When interstitial H in BiScO3 in C2/c is calculated with r²SCAN, against HSE06's band edges, the position of the defect's donor level below E_CBM is 0.75 eV, the E_A − E_V is 3.14 eV, the deepest defect energy level (above the VBM or below the CBM, whichever is closer) is 0.75 eV and the E_f(H_i⁺) at the VBM referenced to H2(g) is -1.53 eV.
When a silver interstitial defect in ZnInAsSe in R3m, no. 160 is calculated with a hydrogen-like model (on r²SCAN+rVV10's band mass) (remark: a hydrogen-like estimate), the position of the defect's donor level below E_CBM is 0.01 eV and the deepest defect energy level (above the VBM or below the CBM, whichever is closer) is 0.01 eV.